Bi2Li3Cs3 in R-3m, #166 was studied in r2SCAN meta-GGA, where its lowest optical phonon at the zone centre (negative if imaginary) equals 29.76 cm⁻¹.